Calculated properties

Calculations on an In atom (bonded to 5 O and 1 H; to 5 O without the defect; 1.87 Å from the defect) at an O vacancy holding one H (charge -1; as H on metal; the missing O was bonded to 3 In; nearest metals In at 1.9 Å, In at 2.0 Å, In at 2.2 Å, Zn at 3.0 Å and In at 3.1 Å) in amorphous InGaZnO4 with DFT-r2SCAN (remark: not checked against measurements; a learned potential made the glass; it may ionize in a larger cell; metals trap two of the electrons, and in HSE06 such forms are almost never as stable as charge +1; without the cell's charged background, about 0.2 eV higher per unit of positive charge; with the core hole its sign may differ) yield an initial-state In 1s binding-energy shift (relative to its element's mean in the defect-free film) of 0.67 eV and an initial-state In 1s binding-energy shift (relative to the same atom without the defect) of 0.41 eV.